First-principles data

compound & system & theory & highest phase-matchable effective SHG coefficient at 10600 nm [pm/V] & squared phase-matched non-linear coefficient over refractive index cubed at 10600 nm [pm²/V²] & d$_{powder}$(10600 nm) [pm/V] & max. d$_{SHG}$ (all polarizations parallel, λ = 10600 nm) [pm/V] \\
\hline
defect chalcopyrite In$_2$ZnTe$_4$ & wavelength: 10600 & at 10600 nm, r2SCAN carried to HSE06's gap by Miller's rule & 75.65 & 258.05 & 64.21 & 87.73 \\